Relaxed structures from a DFT study of Be on Ga's site at the threading edge (a-type) dislocation in GaN (P63mc)

They can include metastable forms and reference structures, such as a clean host or a free molecule. Learned potentials proposed many of the starting structures, and made any amorphous part.

The defect in the dipole's cell (BeGa339N340, charge -1), relaxed in r2SCAN:
680
Lattice="27.1075 0 -0.0001 1.6682 27.6389 -0.0003 0 0 10.3674" pbc="T T T"
Ga 19.478 0.19 0
Ga 22.831 0.223 -0.001
Ga 16.119 0.284 0
Ga 26.224 0.368 -0.001
Ga 2.528 0.545 0
Ga 12.716 0.483 0.001
Ga 5.935 0.689 0
Ga 9.31 0.667 0.001
Ga 7.629 3.455 0
Ga 14.938 8.554 -0.001
Ga 13.762 17.241 0.001
Ga 4.519 17.373 0
Ga 7.616 17.426 0
Ga 10.71 17.381 0.002
Ga 18.476 19.754 0.01
Ga 15.453 19.966 0.001
Ga 12.349 20.104 0.001
Ga 6.027 20.166 0
Ga 9.197 20.174 0.001
Ga 21.131 22.307 0.04
Ga 17.57 22.564 0.001
Ga 14.194 22.765 -0.001
Ga 7.609 22.905 -0.001
Ga 10.892 22.878 -0.001
Ga 19.436 25.128 0.003
Ga 22.836 25.095 0.001
Ga 16.01 25.344 0.001
Ga 12.621 25.532 0
Ga 5.936 25.582 -0.001
Ga 9.277 25.616 0
Ga 21.212 19.158 0.05
N 21.186 19.485 1.849
N 18.028 8.433 1.948
N 21.159 8.386 1.946
N 24.297 8.432 1.946
N 14.932 8.568 1.948
N 27.403 8.571 1.945
N 3.32 8.792 1.937
N 11.916 8.782 1.94
N 6.137 9.191 1.889
N 9.099 9.179 1.891
N 19.63 11.184 1.937
N 22.696 11.178 1.934
N 16.59 11.314 1.941
N 25.742 11.305 1.936
N 1.629 11.53 1.937
N 13.601 11.535 1.941
N 4.564 11.826 1.923
N 10.671 11.821 1.926
N 7.62 11.942 1.92
N 21.165 13.93 1.92
N 18.15 14.043 1.931
N 24.182 14.025 1.923
N 15.181 14.294 1.94
N 27.155 14.275 1.933
N 3.025 14.52 1.934
N 12.206 14.527 1.938
N 6.075 14.658 1.934
N 9.162 14.66 1.935
N 19.685 16.73 1.919
N 22.653 16.708 1.867
N 16.76 17.047 1.937
N 25.577 17.013 1.928
N 1.461 17.24 1.936
N 13.766 17.259 1.943
N 4.518 17.383 1.941
N 7.617 17.433 1.942
N 10.714 17.392 1.943
N 23.906 19.742 1.892
N 18.432 19.786 1.941
N 26.893 19.944 1.934
N 15.432 19.978 1.943
N 2.881 20.083 1.943
N 12.339 20.109 1.947
N 6.032 20.164 1.947
N 9.195 20.173 1.948
N 19.478 0.17 1.967
N 22.83 0.2 1.966
N 16.12 0.261 1.968
N 26.225 0.337 1.963
N 2.529 0.513 1.965
N 12.718 0.454 1.968
N 9.311 0.645 1.972
N 5.935 0.667 1.971
N 17.838 2.92 1.963
N 21.15 2.89 1.961
N 24.478 2.945 1.961
N 14.496 3.038 1.965
N 0.743 3.079 1.963
N 11.093 3.237 1.97
N 4.162 3.267 1.968
N 7.629 3.444 1.983
N 19.527 5.628 1.957
N 22.785 5.633 1.956
N 16.264 5.702 1.959
N 26.064 5.715 1.958
N 2.281 5.872 1.962
N 12.962 5.853 1.964
N 5.698 6.144 1.974
N 9.557 6.125 1.975
N 21.114 22.315 2
N 17.557 22.547 1.965
N 24.709 22.489 1.957
N 14.185 22.749 1.96
N 28.109 22.69 1.954
N 4.323 22.828 1.955
N 7.61 22.89 1.957
N 10.888 22.864 1.958
N 19.433 25.113 1.974
N 22.835 25.079 1.973
N 26.265 25.237 1.963
N 16.008 25.319 1.967
N 2.564 25.418 1.961
N 12.62 25.51 1.965
N 5.937 25.559 1.963
N 9.277 25.596 1.965
Ga 22.608 18.503 2.544
Ga 19.488 2.019 2.592
Ga 22.822 2.045 2.591
Ga 16.147 2.109 2.593
Ga 26.19 2.174 2.592
Ga 12.759 2.299 2.595
Ga 2.486 2.352 2.595
Ga 5.92 2.527 2.598
Ga 9.331 2.506 2.599
Ga 21.156 4.732 2.591
Ga 17.879 4.763 2.591
Ga 24.441 4.785 2.591
Ga 0.655 4.914 2.591
Ga 14.579 4.879 2.592
Ga 4.048 5.105 2.596
Ga 11.202 5.079 2.597
Ga 7.635 5.311 2.636
Ga 16.434 7.542 2.594
Ga 19.579 7.47 2.592
Ga 22.742 7.474 2.591
Ga 25.896 7.553 2.591
Ga 1.899 7.697 2.593
Ga 13.335 7.681 2.595
Ga 4.913 7.907 2.593
Ga 10.323 7.893 2.595
Ga 21.163 10.222 2.589
Ga 18.075 10.271 2.592
Ga 24.254 10.27 2.589
Ga 15.027 10.411 2.593
Ga 27.308 10.413 2.59
Ga 3.198 10.635 2.587
Ga 12.036 10.628 2.589
Ga 6.116 10.982 2.588
Ga 9.119 10.973 2.589
Ga 19.633 13.011 2.586
Ga 22.697 13.005 2.583
Ga 25.733 13.141 2.585
Ga 16.6 13.151 2.59
Ga 1.609 13.377 2.585
Ga 13.623 13.383 2.589
Ga 4.582 13.639 2.59
Ga 10.651 13.636 2.591
Ga 7.618 13.743 2.59
Ga 21.177 15.742 2.573
Ga 24.183 15.85 2.571
Ga 18.143 15.866 2.584
Ga 15.2 16.142 2.589
Ga 27.137 16.12 2.582
Ga 3.023 16.35 2.589
Ga 12.206 16.357 2.592
Ga 6.077 16.479 2.591
Ga 9.156 16.481 2.592
Ga 19.752 18.548 2.566
Ga 16.872 18.892 2.593
Ga 25.456 18.856 2.576
Ga 1.367 19.074 2.588
Ga 13.851 19.096 2.592
Ga 4.473 19.212 2.589
Ga 10.752 19.222 2.591
Ga 7.614 19.262 2.59
Ga 23.059 21.424 2.572
Ga 19.216 21.505 2.574
Ga 26.478 21.737 2.575
Ga 15.806 21.785 2.581
Ga 2.697 21.904 2.583
Ga 12.504 21.935 2.587
Ga 5.98 21.994 2.587
Ga 9.24 22.005 2.589
Ga 21.131 24.174 2.59
Ga 24.59 24.311 2.587
Ga 17.673 24.376 2.588
Ga 28.009 24.512 2.587
Ga 14.272 24.582 2.589
Ga 4.278 24.66 2.589
Ga 7.612 24.727 2.59
Ga 10.929 24.701 2.59
Ga 22.824 26.936 2.591
Ga 19.454 26.97 2.591
Ga 26.223 27.072 2.591
Ga 16.051 27.161 2.592
Ga 2.525 27.25 2.592
Ga 5.925 27.402 2.592
Ga 9.286 27.443 2.593
Ga 12.649 27.355 2.593
Ga 7.614 8.458 2.719
N 22.639 18.441 4.445
N 21.157 4.747 4.549
N 24.44 4.803 4.548
N 16.441 7.537 4.539
N 19.581 7.469 4.54
N 22.741 7.474 4.538
N 25.889 7.55 4.536
N 1.88 7.686 4.532
N 13.354 7.667 4.535
N 4.877 7.88 4.523
N 10.358 7.865 4.525
N 7.613 8.161 4.511
N 21.162 10.21 4.531
N 18.069 10.257 4.534
N 24.259 10.256 4.531
N 15.019 10.39 4.534
N 27.316 10.393 4.531
N 3.208 10.613 4.528
N 12.027 10.605 4.531
N 6.132 10.938 4.506
N 9.104 10.928 4.508
N 19.624 12.991 4.523
N 22.704 12.984 4.519
N 16.581 13.126 4.529
N 25.752 13.116 4.523
N 1.629 13.351 4.528
N 13.605 13.358 4.533
N 4.599 13.614 4.523
N 10.636 13.611 4.525
N 7.619 13.721 4.52
N 21.174 15.712 4.503
N 18.12 15.835 4.515
N 24.208 15.815 4.503
N 15.188 16.117 4.533
N 27.155 16.094 4.522
N 3.038 16.33 4.53
N 12.195 16.337 4.534
N 6.083 16.465 4.531
N 9.152 16.466 4.532
N 19.727 18.49 4.488
N 25.456 18.83 4.515
N 16.882 18.87 4.534
N 1.368 19.059 4.535
N 13.854 19.081 4.541
N 4.475 19.206 4.538
N 10.753 19.215 4.541
N 7.616 19.258 4.54
N 26.476 21.752 4.547
N 2.698 21.918 4.547
N 5.981 22.005 4.548
N 9.242 22.014 4.549
N 19.488 2.042 4.556
N 16.144 2.134 4.557
N 22.824 2.071 4.555
N 26.192 2.206 4.554
N 12.755 2.33 4.561
N 2.489 2.386 4.559
N 9.328 2.53 4.569
N 5.922 2.552 4.569
N 17.881 4.777 4.55
N 0.65 4.936 4.55
N 14.584 4.897 4.553
N 4.044 5.131 4.56
N 11.206 5.103 4.562
N 7.633 5.323 4.594
N 19.201 21.536 4.558
N 23.053 21.472 4.56
N 15.806 21.796 4.553
N 12.506 21.944 4.551
N 21.128 24.191 4.572
N 24.591 24.35 4.558
N 17.668 24.411 4.559
N 28.012 24.546 4.552
N 14.269 24.609 4.556
N 4.281 24.687 4.552
N 7.614 24.748 4.553
N 10.928 24.722 4.554
N 19.451 26.996 4.562
N 22.824 26.962 4.562
N 26.226 27.109 4.556
N 16.045 27.194 4.559
N 2.529 27.287 4.555
N 5.929 27.432 4.559
N 12.644 27.384 4.56
N 9.286 27.468 4.56
Ga 19.478 0.19 5.184
Ga 22.831 0.223 5.183
Ga 16.118 0.285 5.184
Ga 26.225 0.368 5.184
Ga 2.529 0.545 5.184
Ga 12.716 0.483 5.185
Ga 5.935 0.689 5.184
Ga 9.31 0.667 5.184
Ga 17.839 2.939 5.182
Ga 21.152 2.908 5.182
Ga 24.478 2.968 5.181
Ga 0.741 3.108 5.181
Ga 14.497 3.061 5.182
Ga 4.161 3.301 5.182
Ga 11.092 3.268 5.182
Ga 7.629 3.455 5.184
Ga 19.53 5.638 5.18
Ga 22.784 5.644 5.179
Ga 16.271 5.71 5.179
Ga 26.059 5.727 5.177
Ga 2.273 5.885 5.173
Ga 12.969 5.862 5.175
Ga 9.555 6.15 5.172
Ga 5.698 6.172 5.171
Ga 18.03 8.428 5.182
Ga 21.16 8.385 5.181
Ga 24.295 8.43 5.18
Ga 14.938 8.554 5.183
Ga 27.397 8.561 5.181
Ga 3.31 8.773 5.18
Ga 11.925 8.76 5.182
Ga 6.167 9.135 5.16
Ga 9.067 9.122 5.162
Ga 19.629 11.176 5.182
Ga 22.7 11.172 5.179
Ga 16.583 11.298 5.183
Ga 25.749 11.294 5.18
Ga 1.637 11.512 5.178
Ga 13.593 11.513 5.181
Ga 4.582 11.799 5.176
Ga 10.652 11.793 5.177
Ga 7.619 11.918 5.175
Ga 21.168 13.921 5.178
Ga 18.141 14.024 5.181
Ga 24.193 14.014 5.177
Ga 15.17 14.273 5.181
Ga 27.167 14.257 5.176
Ga 3.038 14.501 5.18
Ga 12.192 14.505 5.183
Ga 6.08 14.645 5.181
Ga 9.155 14.645 5.182
Ga 19.68 16.69 5.171
Ga 22.672 16.685 5.214
Ga 16.76 17.027 5.184
Ga 25.579 16.995 5.17
Ga 1.462 17.222 5.182
Ga 13.764 17.24 5.185
Ga 4.519 17.372 5.184
Ga 7.616 17.426 5.184
Ga 10.711 17.38 5.185
Ga 23.855 19.685 5.22
Ga 18.491 19.756 5.185
Ga 26.859 19.928 5.185
Ga 15.461 19.965 5.187
Ga 2.866 20.08 5.184
Ga 12.352 20.104 5.186
Ga 6.027 20.166 5.184
Ga 9.198 20.174 5.185
Ga 21.116 22.31 5.215
Ga 24.69 22.5 5.195
Ga 17.569 22.565 5.185
Ga 28.094 22.706 5.181
Ga 4.317 22.844 5.181
Ga 14.195 22.764 5.182
Ga 7.61 22.904 5.183
Ga 10.892 22.878 5.183
Ga 19.435 25.13 5.189
Ga 22.836 25.094 5.187
Ga 16.009 25.345 5.185
Ga 26.26 25.262 5.186
Ga 2.561 25.446 5.183
Ga 12.621 25.532 5.184
Ga 5.936 25.582 5.183
Ga 9.277 25.615 5.184
Ga 21.217 19.153 5.392
N 22.828 0.196 7.15
N 26.223 0.334 7.148
N 2.527 0.512 7.149
N 17.839 2.92 7.147
N 21.15 2.889 7.145
N 24.477 2.945 7.145
N 14.496 3.038 7.149
N 0.742 3.078 7.147
N 19.527 5.629 7.141
N 22.785 5.634 7.14
N 16.265 5.702 7.143
N 26.064 5.715 7.141
N 2.281 5.873 7.146
N 12.962 5.853 7.148
N 18.029 8.436 7.132
N 21.16 8.389 7.13
N 24.296 8.435 7.129
N 14.933 8.569 7.131
N 27.402 8.573 7.129
N 3.32 8.792 7.121
N 11.916 8.782 7.124
N 6.137 9.19 7.073
N 9.099 9.179 7.075
N 19.632 11.192 7.122
N 22.695 11.186 7.119
N 16.591 11.315 7.124
N 25.739 11.313 7.121
N 1.63 11.529 7.12
N 13.602 11.535 7.125
N 4.564 11.825 7.107
N 10.671 11.821 7.109
N 7.621 11.942 7.104
N 18.151 14.046 7.114
N 21.17 13.956 7.107
N 24.175 14.05 7.108
N 15.182 14.295 7.124
N 27.158 14.272 7.117
N 3.026 14.519 7.118
N 12.207 14.527 7.121
N 6.076 14.658 7.118
N 9.162 14.66 7.119
N 19.682 16.736 7.088
N 22.649 16.837 7.117
N 16.763 17.048 7.124
N 25.591 17.003 7.103
N 1.463 17.237 7.121
N 13.768 17.259 7.126
N 4.518 17.382 7.124
N 7.618 17.433 7.126
N 10.715 17.392 7.127
N 23.831 19.632 7.128
N 18.471 19.777 7.114
N 26.868 19.928 7.122
N 15.446 19.976 7.128
N 2.873 20.079 7.128
N 12.344 20.107 7.132
N 6.03 20.163 7.131
N 9.196 20.173 7.132
N 14.185 22.748 7.143
N 28.102 22.681 7.139
N 4.321 22.826 7.139
N 7.61 22.89 7.141
N 10.888 22.864 7.142
N 26.258 25.227 7.149
N 2.562 25.415 7.145
N 12.62 25.51 7.149
N 5.936 25.558 7.146
N 9.276 25.595 7.148
N 19.478 0.168 7.151
N 16.12 0.261 7.152
N 12.718 0.453 7.152
N 9.311 0.645 7.156
N 5.935 0.667 7.155
N 11.093 3.237 7.154
N 4.161 3.267 7.152
N 7.629 3.444 7.167
N 5.698 6.143 7.158
N 9.557 6.125 7.159
N 21.307 19.432 7.181
N 21.082 22.3 7.175
N 17.554 22.543 7.15
N 24.689 22.452 7.15
N 19.431 25.111 7.159
N 22.83 25.07 7.157
N 16.007 25.318 7.151
Ga 21.2 15.792 7.748
Ga 24.158 15.898 7.748
Be 22.615 18.535 7.713
Ga 19.489 2.017 7.776
Ga 22.822 2.043 7.775
Ga 16.147 2.108 7.776
Ga 26.188 2.171 7.776
Ga 12.759 2.299 7.779
Ga 2.486 2.351 7.779
Ga 5.92 2.526 7.782
Ga 9.331 2.506 7.782
Ga 21.156 4.732 7.775
Ga 17.88 4.763 7.775
Ga 24.441 4.785 7.774
Ga 0.654 4.914 7.775
Ga 14.579 4.879 7.776
Ga 4.048 5.105 7.78
Ga 11.202 5.079 7.78
Ga 7.635 5.311 7.819
Ga 16.435 7.543 7.777
Ga 19.58 7.471 7.776
Ga 22.742 7.476 7.775
Ga 25.896 7.555 7.775
Ga 1.898 7.698 7.776
Ga 13.335 7.681 7.778
Ga 4.913 7.906 7.777
Ga 10.323 7.893 7.779
Ga 21.163 10.227 7.773
Ga 18.078 10.275 7.775
Ga 24.253 10.275 7.773
Ga 15.028 10.412 7.776
Ga 27.305 10.417 7.773
Ga 3.198 10.634 7.771
Ga 12.037 10.628 7.773
Ga 6.117 10.981 7.771
Ga 9.119 10.973 7.773
Ga 19.641 13.025 7.769
Ga 22.697 13.019 7.764
Ga 16.602 13.152 7.773
Ga 25.725 13.155 7.767
Ga 1.609 13.375 7.769
Ga 13.624 13.384 7.773
Ga 4.582 13.639 7.773
Ga 10.652 13.637 7.775
Ga 7.618 13.743 7.774
Ga 18.153 15.871 7.767
Ga 15.203 16.144 7.773
Ga 27.136 16.116 7.766
Ga 3.024 16.349 7.773
Ga 12.208 16.358 7.776
Ga 6.077 16.479 7.775
Ga 9.157 16.481 7.776
Ga 19.8 18.541 7.767
Ga 25.409 18.833 7.764
Ga 16.897 18.895 7.772
Ga 1.351 19.072 7.769
Ga 13.859 19.096 7.775
Ga 4.468 19.212 7.772
Ga 10.754 19.222 7.775
Ga 7.614 19.262 7.774
Ga 22.963 21.287 7.752
Ga 19.215 21.502 7.76
Ga 26.459 21.723 7.756
Ga 15.806 21.784 7.765
Ga 2.693 21.901 7.767
Ga 12.504 21.935 7.771
Ga 5.978 21.993 7.771
Ga 9.24 22.004 7.772
Ga 21.129 24.16 7.772
Ga 24.577 24.279 7.767
Ga 17.673 24.373 7.771
Ga 28.004 24.505 7.769
Ga 14.272 24.581 7.773
Ga 4.276 24.658 7.772
Ga 7.611 24.726 7.774
Ga 10.929 24.701 7.774
Ga 22.824 26.928 7.774
Ga 19.454 26.968 7.775
Ga 26.219 27.064 7.774
Ga 2.523 27.248 7.775
Ga 16.051 27.16 7.776
Ga 5.924 27.401 7.776
Ga 9.286 27.443 7.777
Ga 12.649 27.355 7.776
Ga 7.614 8.458 7.903
N 22.643 18.449 9.504
N 19.488 2.042 9.74
N 16.144 2.134 9.741
N 22.824 2.071 9.738
N 26.192 2.206 9.738
N 12.755 2.329 9.744
N 2.488 2.386 9.742
N 21.157 4.746 9.733
N 17.881 4.777 9.734
N 24.44 4.803 9.732
N 0.65 4.936 9.734
N 14.583 4.896 9.736
N 4.044 5.131 9.744
N 11.206 5.103 9.745
N 16.441 7.536 9.723
N 19.581 7.468 9.723
N 22.741 7.474 9.722
N 25.889 7.55 9.72
N 1.88 7.685 9.716
N 13.353 7.667 9.719
N 4.877 7.88 9.707
N 10.358 7.865 9.709
N 7.613 8.161 9.695
N 21.162 10.21 9.715
N 18.068 10.255 9.717
N 24.259 10.255 9.714
N 15.018 10.389 9.718
N 27.317 10.393 9.714
N 3.208 10.613 9.712
N 12.026 10.605 9.715
N 6.132 10.938 9.69
N 9.103 10.928 9.692
N 19.623 12.989 9.706
N 22.704 12.984 9.702
N 16.579 13.123 9.712
N 25.752 13.115 9.706
N 1.629 13.35 9.712
N 13.604 13.357 9.716
N 4.6 13.614 9.707
N 10.635 13.611 9.709
N 7.619 13.721 9.704
N 21.16 15.706 9.681
N 18.113 15.828 9.7
N 24.219 15.81 9.682
N 15.184 16.117 9.717
N 27.157 16.093 9.71
N 3.039 16.33 9.714
N 12.194 16.337 9.717
N 6.083 16.465 9.715
N 9.152 16.466 9.716
N 19.67 18.462 9.671
N 25.467 18.823 9.706
N 16.871 18.872 9.715
N 1.37 19.06 9.717
N 13.849 19.081 9.723
N 4.476 19.206 9.722
N 10.751 19.215 9.724
N 7.615 19.258 9.723
N 19.202 21.527 9.749
N 23.033 21.474 9.74
N 15.805 21.797 9.738
N 26.472 21.751 9.732
N 2.697 21.918 9.731
N 12.505 21.945 9.734
N 5.981 22.006 9.731
N 9.242 22.014 9.732
N 24.589 24.35 9.739
N 17.669 24.41 9.742
N 28.011 24.546 9.735
N 14.269 24.609 9.739
N 4.281 24.687 9.736
N 7.613 24.748 9.737
N 10.928 24.722 9.738
N 19.451 26.995 9.746
N 22.824 26.962 9.745
N 26.226 27.108 9.739
N 16.045 27.194 9.743
N 2.529 27.287 9.739
N 5.929 27.432 9.742
N 12.644 27.384 9.744
N 9.286 27.468 9.744
N 9.328 2.53 9.753
N 5.922 2.552 9.752
N 7.633 5.322 9.778
N 21.128 24.187 9.755
Ga 6.167 9.135 10.344
Ga 9.067 9.122 10.345
Ga 22.668 16.706 10.297
Ga 23.84 19.681 10.316
Ga 17.839 2.938 10.366
Ga 21.152 2.908 10.365
Ga 24.478 2.968 10.365
Ga 0.741 3.108 10.365
Ga 14.497 3.061 10.366
Ga 4.161 3.301 10.365
Ga 11.092 3.268 10.366
Ga 19.53 5.638 10.364
Ga 22.784 5.644 10.363
Ga 16.27 5.71 10.363
Ga 26.059 5.727 10.361
Ga 2.273 5.885 10.357
Ga 12.969 5.861 10.358
Ga 9.555 6.149 10.355
Ga 5.698 6.172 10.355
Ga 18.03 8.427 10.366
Ga 21.16 8.384 10.364
Ga 24.296 8.429 10.364
Ga 27.397 8.56 10.364
Ga 3.31 8.772 10.364
Ga 11.925 8.76 10.366
Ga 19.628 11.174 10.364
Ga 22.7 11.171 10.361
Ga 16.582 11.296 10.366
Ga 25.749 11.293 10.362
Ga 1.637 11.511 10.362
Ga 13.593 11.513 10.364
Ga 4.582 11.799 10.359
Ga 10.651 11.793 10.361
Ga 7.619 11.918 10.359
Ga 21.168 13.92 10.355
Ga 18.138 14.019 10.363
Ga 24.192 14.014 10.355
Ga 15.169 14.273 10.364
Ga 27.167 14.256 10.358
Ga 3.038 14.501 10.363
Ga 12.191 14.505 10.366
Ga 6.08 14.645 10.364
Ga 9.154 14.645 10.365
Ga 19.672 16.677 10.365
Ga 16.757 17.028 10.362
Ga 25.579 16.992 10.354
Ga 1.463 17.223 10.363
Ga 26.861 19.929 10.362
Ga 2.867 20.08 10.365
Ga 24.684 22.499 10.356
Ga 28.092 22.707 10.361
Ga 4.316 22.845 10.365
Ga 26.259 25.262 10.365
Ga 2.56 25.446 10.366
